## the reaction CH2C(C)OH* → CHC(C)OH* + H* on Ir(100)
r2SCAN+rVV10//rev-vdW-DF2 results
remark: the same calculation in rev-vdW-DF2 missed its lab check
transition-state energy relative to the adsorbed reactant: 0.49 eV

## the reaction Ru(EtCp)2* → Ru(cyclo[C(CH2CH3)CCHCHCH])(EtCp)* + H* on Ru(10-15) precovered with 1.2 (EtCp) per nm², 1.69 nm² cell
r2SCAN+rVV10//rev-vdW-DF2 results
remark: the same calculation in rev-vdW-DF2 missed its lab check on clean surfaces' barriers; an adsorbate's ring lies on the surface, and has nearly left its metal; an adsorbed state may be short-lived
transition-state energy relative to the adsorbed reactant: 0.48 eV

## SiHCl3* dissociation to SiCl3* + H* at the (100) surface of rhodium
RPBE//rev-vdW-DF2 results
remark: it probably has a faster way to split; the saddle is mainly another motion than the bond's breaking; the reactant is unbound in this method, so this means little; the top lies below the separated reactants or products
transition-state energy relative to the adsorbed reactant: -0.20 eV

## formation of N(CH3)2* and NH2* from (CH3)2NNH2* on molybdenum (110) precovered with C6H6 at an areal density of 1.7 × 10¹⁴ cm⁻², 1.75 nm² cell
rev-vdW-DF2 results
remark: this method missed its lab check on clean surfaces' barriers
transition-state energy relative to the adsorbed reactant: 0.23 eV